DFT results

InCrO₂ (No. 166), +1% biaxial strain in the (11-20) plane / r2SCAN / density of states within about 0.2 eV of the Fermi level: 0.029 states/eV per atom / largest spin moment on one atom: 2.606 μB / energy relative to the unstrained cell: 2.851 meV/atom / mean in-plane stress, positive in tension: 3.521 GPa
Nb₄Mo₃Ni (No. 47) / optB86b-vdW / density of states within about 0.2 eV of the Fermi level: 0.947 states/eV per atom
Ta₃CN₂ (No. 8) / HSE06 / density of states within about 0.2 eV of the Fermi level: 0.397 states/eV per atom
ScPtLi2 (P4/mmm), at 10 GPa / HSE06 / density of states within about 0.2 eV of the Fermi level: 0.335 states/eV per atom / mean Fermi velocity: 5.999 10⁵ m/s
Zn₂NI (No. 194), at 0.5 GPa / rev-vdW-DF2 / density of states within about 0.2 eV of the Fermi level: 0.159 states/eV per atom
Zr2RuVN4 (P3m1), on the lattice of Zr2NbVN4 / TPSS / density of states within about 0.2 eV of the Fermi level: 0.564 states/eV per atom
Nb₃Ir₅ (No. 38) / LDA / density of states within about 0.2 eV of the Fermi level: 0.662 states/eV per atom
In₃AlN₃P (No. 156) / AM05+SOC / density of states within about 0.2 eV of the Fermi level: 0.086 states/eV per atom